| Compound | System | Theory | Remark | Result |
|---|---|---|---|---|
| GaN(10-10), with one NH2 on each top Ga and one H on each top N | C atom (in C6H18HfN3; bonded to 3 H and N; one of 6 alike) of the adsorbed product of the step N-H* + Hf(NMe2)4 → N-Hf(NMe2)3* + HNMe2, coverage 1.01 per nm² | r2SCAN ΔSCF on r2SCAN+rVV10 geometries | its lab check passed, but had no case like this; the product may have lower forms | core-level C 1s binding energy (from the vacuum level of the adsorbate-free surface, calibrated to one measured line) 289.38 eV |
| hydroxylated monoclinic HfO2(-111), with 2.3 terminal OH and 2.3 bridging OH per nm² | C atom (in C8H20N2OTa; bonded to 3 H and C; C-C 1.52 Å; one of 2 alike) of the adsorbed product of the step O-Ta(NtBu)(NEt2)2* + H2O → O-Ta(NtBu)(NEt2)(OH)* + HNEt2 (earlier: Ta(NtBu)(NEt2)3 binds at O-H and loses NEt2 as HNEt2), coverage 0.76 per nm² | r2SCAN ΔSCF on r2SCAN+rVV10 geometries | its lab check passed, but had no case like this; the product may have lower forms | core-level C 1s binding energy (from the vacuum level of the adsorbate-free surface, calibrated to one measured line) 290.22 eV |
| a-InGaZnO4 (6.9 OH/nm²) | C atom (in C6H14O2Ti; bonded to H, O and 2 C; one of 2 alike) of the adsorbed product of the step O-H* + O-Ti(OiPr)3* → (O)2Ti(OiPr)2* + iPrOH (earlier: Ti(OiPr)4 binds at O-H and loses OiPr as iPrOH), areal coverage of 0.86 per square nanometer | HSE06 ΔSCF on r2SCAN+rVV10 geometries | its lab check passed, but had no case like this; one small patch, and a learned potential made the glass; the surface is metastable, as it has a lower form; the product may have lower forms | core-level C 1s binding energy (from the vacuum level of the adsorbate-free surface, calibrated to one measured line) 291.39 eV |
| pristine β-Si3N4(0001) | C atom (in C6H18N3Si; bonded to 3 H and N; C-N 1.49 Å) of reacted SiH(NMe2)3 (split into C6H18N3Si (on N and Si) and H (on N)), areal coverage of 0.67 per square nanometer | PBEsol ΔSCF on r2SCAN+rVV10 geometries | its lab check passed, but had no case like this; the surface is metastable, as it has a lower form; other products may be lower | core-level C 1s binding energy (from the vacuum level of the adsorbate-free surface, calibrated to one measured line) 290.52 eV |
| zinc-blende ZnS(110), with one H2S for each top Zn, a third of them split into SH and H | C atom (in C2H6Al; bonded to 3 H and Al; one of 2 alike) of the adsorbed product of the step S-H* + AlMe3 → S-AlMe2* + CH4, coverage 0.82 per nm² | r2SCAN ΔSCF on r2SCAN+rVV10 geometries | its lab check passed, but had no case like this; the surface is metastable, as it has a lower form; the product may have lower forms | core-level C 1s binding energy (from the vacuum level of the adsorbate-free surface, calibrated to one measured line) 288.08 eV |
| TiO2(001) (anatase, hydroxylated, terminal OH at 4.7 nm⁻²) | C atom (bonded to 3 H and Si; one of 2 alike) of intact adsorbed SiMe2(NMe2)2, areal coverage of 0.78 per square nanometer | r2SCAN ΔSCF on r2SCAN+rVV10 geometries | its lab check passed, but had no case like this; the real surface's full reconstruction is left out; at best metastable, as a reacted form is lower | core-level C 1s binding energy (from the vacuum level of the adsorbate-free surface, calibrated to one measured line) 289.20 eV |
| α-cristobalite SiO2(101) with 4.9 single silanols per nm² | C atom (in C3H9O4Si; bonded to 2 H, O and C) of the adsorbed product of the step O-SiHMe(OEt)* + O3 → O-SiMe(OEt)(OOOH)* (earlier: SiHMe(OEt)2 binds at O-H and loses OEt as EtOH), coverage 0.61 per nm² | HSE06 ΔSCF on r2SCAN+rVV10 geometries | its lab check passed, but had no case like this; the product may have lower forms | core-level C 1s binding energy (from the vacuum level of the adsorbate-free surface, calibrated to one measured line) 292.48 eV |
| bare W(110) | C atom (bonded to H and 2 C, and to W of the surface; one of 4 alike) of intact adsorbed MgCp2, coverage 0.88 per nm² | PBEsol ΔSCF on r2SCAN+rVV10 geometries | its lab check passed, but had no case like this; partly dissociated, with a bond stretched by over 18% | core-level C 1s binding energy (from the Fermi level, calibrated to one measured line) 283.93 eV |
| bare RuAl(110) | C atom (bonded to H, 2 C and Co; one of 4 alike) of intact adsorbed CoCp2, coverage 1.00 per nm² | r2SCAN ΔSCF on r2SCAN+rVV10 geometries | its lab check passed, but had no case like this; partly dissociated, with a bond stretched by over 18%; may be in another magnetic state; at best metastable, as a reacted form is lower | core-level C 1s binding energy (from the Fermi level, calibrated to one measured line) 283.90 eV |
| clean (100) surface of MgO | C atom (bonded to 2 C and F) of intact adsorbed hexafluorobutadiene, areal coverage of 0.71 per square nanometer | r2SCAN ΔSCF on r2SCAN+rVV10 geometries | its lab check passed, but had no case like this; at best metastable, as a reacted form is lower | core-level C 1s binding energy (from the vacuum level of the adsorbate-free surface, calibrated to one measured line) 291.54 eV |
| bare Pt(111) | C atom (bonded to 3 H and C; C-C 1.51 Å) of intact adsorbed acetylacetone (enol), coverage 0.94 per nm² | RPBE ΔSCF on r2SCAN+rVV10 geometries | its lab check passed, but had no case like this | core-level C 1s binding energy (from the Fermi level, calibrated to one measured line) 284.12 eV |
| Si0.5Ge0.5(100)-(2×1), with one Cl on each dimer atom | C atom (in C2H6Ga; bonded to 3 H and Ga; one of 2 alike) of reacted GaMe3 (split into C2H6ClGa (with Cl from the slab, on Cl) and CH3 (on Ge)), coverage 0.82 per nm² | r2SCAN ΔSCF on r2SCAN+rVV10 geometries | its lab check passed, but had no case like this; one random arrangement of the alloy; other products may be lower | core-level C 1s binding energy (from the vacuum level of the adsorbate-free surface, calibrated to one measured line) 289.10 eV |
| bare Co(0001) | C atom (bonded to 2 C and S, and to Co of the surface) of intact adsorbed PhSH, coverage 1.19 per nm² | RPBE ΔSCF on r2SCAN+rVV10 geometries | its lab check passed, but had no case like this; at best metastable, as a reacted form is lower | core-level C 1s binding energy (from the Fermi level, calibrated to one measured line) 284.83 eV |
| hydroxylated wurtzite ZnO(0001) with a bridging OH density of 5.6 × 10¹⁴ cm⁻² | C atom (bonded to 2 H, C and Zn, and to Zn of the surface) of intact adsorbed ZnEt2, areal coverage of 0.92 per square nanometer | r2SCAN ΔSCF on r2SCAN+rVV10 geometries | its lab check passed, but had no case like this; the slab has an unscreened polarization field; the slab's own field lowers the top's lines by roughly 0.2 eV against the substrate's; at best metastable, as a reacted form is lower; a bond of the surface opens | core-level C 1s binding energy (from the vacuum level of the adsorbate-free surface, calibrated to one measured line) 287.66 eV |
| (2×2)-O/Ru(0001) (0.25 ML, hcp hollow) | C atom (bonded to 3 H and C; one of 12 alike) of intact adsorbed Hf(OtBu)4, areal coverage of 0.57 per square nanometer | r2SCAN ΔSCF on r2SCAN+rVV10 geometries | its lab check passed, but had no case like this; a bond of the surface opens | core-level C 1s binding energy (from the Fermi level, calibrated to one measured line) 284.64 eV |
| hydroxylated monoclinic ZrO2 (-111) facet with 4.5 μ-OH groups per nm² | C atom (bonded to 2 H and 2 C; one of 4 alike) of intact adsorbed HexSH, areal coverage of 0.75 per square nanometer | r2SCAN ΔSCF on r2SCAN+rVV10 geometries | its lab check passed, but had no case like this; at best metastable, as a reacted form is lower | core-level C 1s binding energy (from the vacuum level of the adsorbate-free surface, calibrated to one measured line) 289.80 eV |
| bare Rh(111) | C atom (in C5H7O2; bonded to H and 2 C, and to Rh of the surface) of the adsorbed product of the step Cu(acac)2 → Cu(acac)* + acac*, coverage 1.01 per nm² | RPBE ΔSCF on r2SCAN+rVV10 geometries | its lab check passed, but had no case like this; the product may have lower forms | core-level C 1s binding energy (from the Fermi level, calibrated to one measured line) 283.87 eV |
| clean (10-10) surface of AlN | C atom (in C2H6N; bonded to 3 H and N; one of 2 alike) of reacted Ta(NMe2)5 (split into C8H24N4Ta (on Al and N) and C2H6N (on Al)), areal coverage of 0.59 per square nanometer | r2SCAN ΔSCF on r2SCAN+rVV10 geometries | its lab check passed, but had no case like this; other products may be lower | core-level C 1s binding energy (from the vacuum level of the adsorbate-free surface, calibrated to one measured line) 290.11 eV |
| hydroxylated rutile-phase SnO2(110) with 4.7 on-top OH and 4.7 bridging OH per square nanometre | C atom (in CH3In; bonded to 3 H and In) of the adsorbed product of the step O-H* + O-InMe2* → (O)2InMe* + CH4 (earlier: InMe3 binds at O-H and loses Me as CH4), areal coverage of 0.78 per square nanometer | HSE06 ΔSCF on r2SCAN+rVV10 geometries | its lab check passed, but had no case like this; the product may have lower forms | core-level C 1s binding energy (from the vacuum level of the adsorbate-free surface, calibrated to one measured line) 289.38 eV |
| bare α-Al2O3(0001) | C atom (bonded to O and Co; C-O 1.14 Å, C-Co 1.78 Å; one of 3 alike) of intact adsorbed dicobalt hexacarbonyl tert-butylacetylene, coverage 0.73 per nm² | r2SCAN ΔSCF on r2SCAN+rVV10 geometries | its lab check passed, but had no case like this; a bond of the surface opens; less sure, as electrons probably drifted into a level that the hole pulls down | core-level C 1s binding energy (from the vacuum level of the adsorbate-free surface, calibrated to one measured line) 293.15 eV |
| bare silicon (111) in the adatom and rest-atom (2×2) reconstruction | C atom (bonded to H and 2 C; one of 2 alike) of intact adsorbed pyridine, areal coverage of 0.65 per square nanometer | HSE06 ΔSCF on r2SCAN+rVV10 geometries | the real surface's full reconstruction is left out | core-level C 1s binding energy (from the vacuum level of the adsorbate-free surface, calibrated to one measured line) 288.86 eV |
| pristine β-Ga2O3(010) | C atom (bonded to 3 H and O) of intact adsorbed MeOH, areal coverage of 0.73 per square nanometer | PBEsol ΔSCF on r2SCAN+rVV10 geometries | its lab check passed, but had no case like this; the surface is metastable, as it has a lower form | core-level C 1s binding energy (from the vacuum level of the adsorbate-free surface, calibrated to one measured line) 292.51 eV |
| bare C54-TiSi2(001) | C atom (bonded to 3 H and F) of intact adsorbed CH3F, coverage 0.64 per nm² | PBEsol ΔSCF on r2SCAN+rVV10 geometries | its lab check passed, but had no case like this; the thin slab distorts; the surface is metastable, as it has a lower form | core-level C 1s binding energy (from the Fermi level, calibrated to one measured line) 287.30 eV |
| bare 4H-SiC(11-20) | C atom (bonded to 3 H and C) of intact adsorbed EtOH, coverage 0.93 per nm² | HSE06 ΔSCF on r2SCAN+rVV10 geometries | at best metastable, as a reacted form is lower | core-level C 1s binding energy (from the vacuum level of the adsorbate-free surface, calibrated to one measured line) 290.94 eV; core-level C 1s binding-energy shift (relative to the substrate's own line) 3.04 eV |
| pristine Mo(110) | C atom (bonded to 3 C and Ru; one of 2 alike) of intact adsorbed (2,4-dimethylpentadienyl)(ethylcyclopentadienyl)ruthenium, areal coverage of 0.89 per square nanometer | r2SCAN ΔSCF on r2SCAN+rVV10 geometries | its lab check passed, but had no case like this; partly dissociated, with a bond stretched by over 18% | core-level C 1s binding energy (from the Fermi level, calibrated to one measured line) 284.88 eV |
| hydroxylated h-La2O3(0001) with 10.0 OH nm⁻² | C atom (in C2H3O2; bonded to 3 H and C) of reacted acetic acid (split into C2H3O2 (on La) and H (on O)), areal coverage of 0.83 per square nanometer | PBEsol ΔSCF on r2SCAN+rVV10 geometries | its lab check passed, but had no case like this; one of several forms of this termination; the surface is metastable, as it has a lower form; other products may be lower; a little less sure, as it converged slowly | core-level C 1s binding energy (from the vacuum level of the adsorbate-free surface, calibrated to one measured line) 289.38 eV |
| pristine Ti(0001) | C atom (in C2H5O; bonded to 3 H and C) of reacted EtOH (split into C2H5O (on Ti) and H (on Ti)), areal coverage of 0.84 per square nanometer | PBEsol ΔSCF on r2SCAN+rVV10 geometries | its lab check passed, but had no case like this; other products may be lower | core-level C 1s binding energy (from the Fermi level, calibrated to one measured line) 285.15 eV |
| pristine p(2×2)-reconstructed Ge(100) with buckled dimers | C atom (bonded to 3 H and Al; one of 2 alike) of intact adsorbed AlMe2Cl, areal coverage of 0.78 per square nanometer | HSE06 ΔSCF on r2SCAN+rVV10 geometries | its lab check passed, but had no case like this; at best metastable, as a reacted form is lower | core-level C 1s binding energy (from the vacuum level of the adsorbate-free surface, calibrated to one measured line) 288.05 eV |
| pristine Al(111) | C atom (in CO; bonded to O, and to Al of the surface) of reacted CO2 (split into O (on Al) and CO (on Al)), areal coverage of 0.91 per square nanometer | RPBE ΔSCF on r2SCAN+rVV10 geometries | its lab check passed, but had no case like this; other products may be lower | core-level C 1s binding energy (from the Fermi level, calibrated to one measured line) 285.62 eV |
| clean (111) surface of Cu2O | C atom (in C13H17HfO; bonded to 3 H and C; one of 2 alike) of reacted Hf(MeCp)2Me(OMe) (split into C13H17HfO (on O) and CH3 (on Cu)), areal coverage of 0.81 per square nanometer | PBEsol ΔSCF on r2SCAN+rVV10 geometries | its lab check passed, but had no case like this; another termination may be more stable; the surface is metastable, as it has a lower form; includes a rearrangement of the slab; other products may be lower | core-level C 1s binding energy (from the vacuum level of the adsorbate-free surface, calibrated to one measured line) 290.08 eV |
| pristine Ag(111) | C atom (in C2H5; bonded to 2 H and C, and to Ag of the surface) of the adsorbed product of the step ZnEt2 → ZnEt* + Et*, areal coverage of 0.87 per square nanometer | RPBE ΔSCF on r2SCAN+rVV10 geometries | its lab check passed, but had no case like this; the product may have lower forms | core-level C 1s binding energy (from the Fermi level, calibrated to one measured line) 282.80 eV |